According to r2SCAN meta-GGA, BaO6PdSe (space group #149) has an in-plane (ab) electron effective mass of 1.5 m₀ and an electron effective mass along c of 6.1 m₀.